Calculated properties

With LAK on r2SCAN geometries, we obtain for heavily doped InAs (F-43m) with 3.7% substitution of In by Si ([Si] = 6.6×10²⁰ cm⁻³) (periodically repeated neutral impurity, at the pure host's r2SCAN+rVV10 lattice constants, SOC not included) (remark: the same calculation in HSE06 missed its lab check) a computed bandgap shift of the undoped host with the same number of added electrons and a uniform compensating background of -0.008 eV.

With DFT (r2SCAN), we obtain for Si3Ge (P-4m2) containing 1.5×10²¹ Bi atoms/cm³ in place of 12.5% of the Ge atoms (ordered-alloy model without spin-orbit coupling, periodic arrangement of neutral dopant atoms, undoped bulk r2SCAN cell dimensions) (remark: not checked against measurements) a shift of the lowest split CBM level upon doping of -0.365 eV, a spectral weight of the lowest sublevel of the split CBM of 83 %, a doping-induced energy shift of the second level from the bottom of the split CB edge manifold of 0.270 eV and a spectral weight of the second-lowest sublevel of the split CBM of 14 %.